First-principles data

Within AM05, Mg4ZnO5 (space group R-3m, rhombohedral) is found to have a hole mass (harmonic mean over directions) of 1.153 m_e.
RbScSe2 (space group R-3m) was studied in GGA-PBEsol, where its hole mass (harmonic mean over directions) equals 0.363 m_e, its shear modulus (Hill average) equals 26.48 GPa, its Young's modulus (Hill average) equals 65.96 GPa, its elastic constant C11 equals 79.32 GPa and its elastic constant C12 equals 22.81 GPa.
Within HISS, LiSrCuClF5 (space group P1, triclinic) (remark: doubtful) is found to have a hole mass (harmonic mean over directions) of 5.221 m_e.
Within GGA-PBEsol, Li3BiSe3S (space group Cm) is found to have a hole mass (harmonic mean over directions) of 0.678 m_e, a shear modulus (Hill average) of 7.34 GPa, a Young's modulus (Hill average) of 20.05 GPa, a Poisson's ratio (Hill average) of 0.365 and a longitudinal speed of sound in a polycrystal of 2.846 km/s.